First-principles data

At the PET-OMat-S (machine-learned potential) level, Au incorporated on the Pd sublattice in lanthanum palladium oxide La2Pd2O5 (#84) (1 out of 8) shows a substitution energy E_sub of 1.33 eV. At the HSEsol level, the (110) surface of MgAgBi (F-43m) (16.4 Å film) (remark: doubtful: it includes the strain energy of another functional's geometry) shows a surface energy of 0.61 J/m2. At the DFT-PBEsol level, the (110) face of intermetallic CrAl (#74) (3.7 Å thick) shows an electronic density of states near the Fermi level (within about 0.2 eV) of 0.842 states/eV per atom. At the DFT (LDA) level, the tin platinum sulfide SnPt3S8 (#164) (remark: doubtful: it includes the strain energy of another functional's geometry) shows a heat of formation of -0.54 eV/atom. At the DFT-PBEsol level, Au3 In3 S3 Se1 Te2 (#8) shows a heat of formation of -0.19 eV/atom. According to HISS, the (10-10) face of intermetallic Ba2MgSn6 (#164) (12.0 Å thick) (remark: doubtful) has an electronic density of states near the Fermi level (within about 0.2 eV) of 0.300 states/eV per atom. At the DFT-PBEsol level, the (110) surface of Au3In3Sn2 (Pmm2) (7.1 Å film) shows a workfunction of 4.35 eV. At the DFT (LDA) level, the (100) face of As1 Bi1 Sr3 (#59) (7.2 Å thick) (remark: doubtful: it includes the strain energy of another functional's geometry) shows a surface energy of 0.82 J/m2. At the DFT-PBEsol level, a neutral Co-site vacancy (site 2 of 3) in intermetallic TiWCo4 (#187) (36-site supercell) shows an electronic density of states near the Fermi level (within about 0.4 eV) of 1.474 states/eV per atom, a spin polarization near E_F of -3.64 %, a M_tot per cell of 6.417 μB and a largest atomic spin magnetic moment of 0.672 μB. At the DFT-PBEsol level, the (110) face of intermetallic Ti2MoFe (#123) (4.3 Å thick) shows an electronic density of states near the Fermi level (within about 0.2 eV) of 1.147 states/eV per atom. At the PBEsol+SOC level, the (11-20) face of uranium copper arsenide UCu2As2 (#164) (6.0 Å thick) shows a workfunction of 3.84 eV. At the HISS level, the (010) surface of RaCoN3 (C2/m) (4.5 Å film) shows a calculated bandgap energy of 1.15 eV.